Pt on Ga's site in zinc-blende GaSb (F-43m) was studied in DD-RSH-CAM (remark: a charge may not be stable; a further charge may be stable), where its lowest stable charge equals -2 e. Within HISS, the oxygen vacancy with an added hydrogen atom near the interface of monoclinic HfO$_2$(001) deposited on amorphous SiO$_2$ (0.5 Å from interface 2 in m-HfO$_2$) (remark: one site in one model; includes a wider rearrangement of the stack; not checked against measurements) is found to have a passivation reaction energy (negative if exothermic) exchanging atoms with H2 molecules (Fermi level at mid-gap of monoclinic HfO2) of -0.71 eV. Within HISS, N on O's site near the interface of amorphous HfO2 on amorphous InGaZn4O7 (0.7 Å into the amorphous HfO2 from interface 2, at a site bonded to 3 Hf, Fermi level at the VBM of amorphous InGaZn4O7, against N2 molecules and O2 molecules) (remark: one site in one model; not converged with the cell's size; not checked against measurements) is found to have a formation energy (charge +1) of 2.82 eV. Within r2SCAN-D4/SMD//B3LYP-D4, HCl + Sn(OH)$_3$(OSnF$_2$(OH)) → SnF$_2$Cl(OH) + Sn(OH)$_4$ (in water) (undissociated solutes at 1 mol L⁻¹ in pure water, no explicit solvent molecules) (remark: checked against only a few measurements) is found to have a Gibbs energy of reaction at 25 °C of -58.5 kJ/mol. Within harmonic transition-state theory on optB88-vdW//rev-vdW-DF2, the reaction Al(CH3)F2* → AlF2* + CH3* on Al/Ru-terminated RuAl(110) (remark: the same calculation in rev-vdW-DF2 missed its lab check on barriers) is found to have a log10 of the forward rate constant in s⁻¹ (200 °C) of 12.3, a log10 of the forward rate constant in s⁻¹ (300 °C) of 12.3, a log10 of the forward rate constant in s⁻¹ (400 °C) of 12.4, a log10 of the backward rate constant in s⁻¹ (300 °C, per site at unit coverages) of 11.9 and a log10 of the reaction probability per collision from the gas (300 °C) of 0.0. atomic F on IrSi(011) (axes b < a < c, Si-terminated) already carrying 5.1 F per square nanometre (surface cell area 1.57 nm²) was studied in rev-vdW-DF2 (remark: this method missed its lab check on clean surfaces; the surface itself rearranges; the layer rearranges into a higher form than its reference, and a lower one may exist; an adsorbed state may be short-lived), where its adsorption energy (negative if bound) equals -4.03 eV and its change in adsorption energy from the clean surface (positive if weaker) equals 1.49 eV. A Zn atom (bonded to 5 O; to 4 O without the defect; 3.89 Å from the defect) at an O vacancy holding two H (charge 0; as two H on metals; the missing O was bonded to 3 In and 1 Ga; nearest metals Ga at 1.8 Å, In at 2.3 Å, In at 2.4 Å, In at 2.5 Å and In at 3.6 Å) in a-In–Ga–Zn–O with cation ratio In:Ga:Zn = 10:1:1 was studied in HSE06 on r2SCAN geometries (remark: such values missed their lab check; a learned potential made the glass; includes a lasting rearrangement of the glass), where its quadrupole coupling C_Q of ⁶⁷Zn equals 18.2 MHz. the bond-breaking step that turns adsorbed SiFN(CH$_3$)$_2$ into adsorbed SiN(CH$_3$)$_2$ plus fluorine adatom on Co/Si-terminated CoSi$_2$(110) was studied in RPBE//rev-vdW-DF2 (remark: the surface itself rearranges), where its activation barrier from the adsorbed reactant equals 0.26 eV. Within r2SCAN, the recoil ejection of H from the surface of HCl-treated Si(111) (starting termination of one H per top Si, uptake of 0.9 HCl per nm²) (PKA: outermost H with 1 H–Si bond to the surface, direction: outward normal, cell: 1.15 nm², temperature: 0 K) (remark: Bader's method divides the host's own bonds unreliably) is found to have a mean Bader charge of the Si bonded to it (before the kick) of 0.62 e. the dissociation of adsorbed MoO$_2$I$_2$ into adsorbed MoO$_2$I and I on H-precovered Mo(110) (10.7 H atoms per nm²) (surface cell area 1.12 nm²) was studied in harmonic transition-state theory on rev-vdW-DF2 (remark: this method missed its lab check on clean surfaces' barriers; may be too fast, as any rise to the separated fragments isn't counted), where its log10 of the reaction probability per collision from the gas (300 °C, if the layer doesn't block it) equals 0.0. A surface Ta atom (bonded to 10 Ta, and to Si and Cl of the adsorbate; 0.1 Å above the adsorbate-free surface's top heavy atom; Ta-Ta 2.78 to 3.52 Å, Ta-adsorbate Si 2.47 Å, Ta-adsorbate Cl 2.55 Å; one of 2 alike) beside reacted SiCl4 (split into ClSi (on Ta) and 3 × Cl (on Ta)) on bare Ta(110) (coverage 0.81 per nm²) was studied in r2SCAN on r2SCAN+rVV10 geometries (remark: other products may be lower), where its Bader charge of Ta (ground state) equals 0.23 e and its Bader charge of Ta (with the core hole, counting its charge) equals -0.53 e. substitutional nitrogen (N_O) with additional hydrogen near the a-SiO$_2$/a-InGaZnO$_4$ heterointerface (within non-crystalline InGaZnO$_4$, 1.3 Å from interface no. 1) was studied in r2SCAN (remark: one site in one model; includes a wider rearrangement of the stack; an unsure charge correction; the passivant doesn't stay bonded at the defect; not checked against measurements), where its passivation reaction energy (negative if exothermic) exchanging atoms with H2 molecules (Fermi level at mid-gap of amorphous InGaZnO4) equals -1.77 eV. An O atom (bonded to 2 In and 2 Zn; 3.44 Å from the defect) at an O vacancy holding two H (charge +2; as one H on metal and a hydroxyl; the missing O was bonded to 4 In; nearest metals In at 1.9 Å, In at 2.0 Å, In at 2.4 Å, In at 2.6 Å and In at 3.3 Å) in amorphous indium-zinc oxide (2:1 In:Zn) was studied in HSE06 on r2SCAN geometries (remark: such values missed their lab check; a learned potential made the glass; includes a lasting rearrangement of the glass), where its quadrupole coupling C_Q of ¹⁷O equals 1.94 MHz. TiBr adsorbed on Al-terminated Al3Ti(110) precovered with 5.7 Al(CH3) per nm² (1.4 nm² cell) was studied in RPBE//rev-vdW-DF2 (remark: the same calculation in rev-vdW-DF2 missed its lab check on clean surfaces; the layer rearranges into a lower form than its reference; the search may have missed a lower arrangement of the layer), where its formation energy (against Ti(s), HBr(g) and H2(g)) equals -1.71 eV. Within binary-encounter-Bethe (BEB) theory on G0W0 levels//ωB97X-D3(BJ), gaseous Pd(CO)3 (name: tricarbonylpalladium) (remark: not checked against measurements) is found to have a peak total electron-impact ionization cross section of 15.3 Å² and an electron energy at the peak of the ionization cross section of 89 eV. the aqueous oxidation of the Si-Si bond of SiF3-SiH3 (a cluster model of silicon) by H2O2 with HCl (3 further explicit waters, etchant at 1 mol/L, its parts already together, multistep oxidation) was studied in r2SCAN-D4/SMD//B3LYP-D4 (remark: this method missed its lab check), where its Gibbs energy barrier at 25 °C (largest rise from the reactants or any minimum reached first) equals 36.9 kJ/mol and its log10 of the Eyring rate per bond in s⁻¹ (25 °C, 1 mol/L of preassociated etchant) equals 6.3. A Li substitutional on Al (Li$_{Al}$) in AlIn$_3$As$_4$ (P-43m, cubic) (ordered alloy, chemical potentials referenced to the elemental phases) was studied in HSE06 (remark: not converged with the cell's size; not checked against measurements), where its formation energy with Fermi level at valence band top (charge -1) equals 2.52 eV. A Mo atom (bonded to 6 C) of intact adsorbed Mo(CO)6 on clean AlN(10-10) (surface concentration Γ = 1.08 nm⁻²) was studied in r2SCAN ΔSCF on r2SCAN+rVV10 geometries (remark: not checked against measurements; a bond of the surface opens; less sure for a transition metal in a compound), where its core-level Mo 3d5/2 binding-energy shift (relative to Mo bonded to 6 C in gaseous hexacarbonylmolybdenum) equals -2.55 eV, its initial-state part of the Mo 3d5/2 shift (relative to Mo bonded to 6 C in gaseous hexacarbonylmolybdenum) equals -1.26 eV and its final-state (screening) part of the Mo 3d5/2 shift (relative to Mo bonded to 6 C in gaseous hexacarbonylmolybdenum) equals -1.29 eV. Within r2SCAN, an O atom (bonded to 1 In and 2 Ga at 1.83 to 2.15 Å) (the lower in coupling of 2 such) in amorphous In-Ga oxide (In:Ga = 2:1) (defect-free, quenched sample 7) (remark: such values missed their lab check; a learned potential made the glass) is found to have a quadrupole coupling C_Q of ¹⁷O of -3.58 MHz and a field-gradient asymmetry η of 0.69. An O atom (bonded to 3 In at 2.06 to 2.14 Å) in amorphous indium-gallium oxide (3:1 In:Ga) (pristine structure from quench run 8) was studied in r2SCAN (remark: such values missed their lab check; a learned potential made the glass), where its quadrupole coupling C_Q of ¹⁷O equals 4.75 MHz and its field-gradient asymmetry η equals 0.26. Within RPBE on rescaled r2SCAN geometries, an interstitial C atom (C$_{i}$) in WSi$_2$ (I4/mmm, tetragonal) (CH$_4$ and H$_2$ partial pressures of 1 bar each, compound formation neglected) (remark: not checked against measurements) is found to have a log10 of the solubility in C atoms per host atom (100 °C) of -67.3, a log10 of the solubility in C atoms per host atom (400 °C) of -34.8 and a log10 of the solubility in C atoms per host atom (800 °C) of -19.5. the R3m phase of InGaZnO$_4$ with hafnium impurities occupying 4% of the zinc lattice sites (4.9×10²⁰ per cm³) (crystal with separate Ga and Zn layers, neutral dopants in a periodic supercell, undoped r2SCAN lattice parameters, without SOC) was studied in TASK on r2SCAN geometries (remark: not checked against measurements), where its Fermi level above the conduction band edge (undoped host with as many electrons in jellium) equals 1.061 eV. Within DD-r2SCAN, a Tc substitutional on Si (Tc$_{Si}$) in β-Si$_3$N$_4$ (net magnetization 1 μB (q = -2), 0 μB (q = -3), metastable geometry for q = -3) (remark: one charge is never the lowest (negative U); a lower electronic state was found) is found to have a mass-weighted displacement ΔQ between the charge states (-2/-3) of 3.57 amu^½ Å and a largest displacement of an atom between the charge states (-2/-3) of 0.31 Å. Within a mean-field microkinetic model on RPBE//rev-vdW-DF2 (worse than guessing on published processes), thermal atomic layer deposition of Mo$_5$Si$_3$ on the Si-terminated Mo$_5$Si$_3$(110) surface from MoH2Cp2 followed by SiH$_4$ (doses: 10 Pa for 2 s then 100 Pa for 10 s, with 5 s purges) (remark: this model missed its lab check; the model has no sink for the precursor's carbon, so any that stays limits growth; no growth of Mo5Si3, with solid SiC favoured; that may be false, as this functional puts deposition too far uphill) is found to have a net Mo growth per cycle (400 °C) of 0.00 atoms/nm² and a net Si growth per cycle (400 °C) of 0.00 atoms/nm².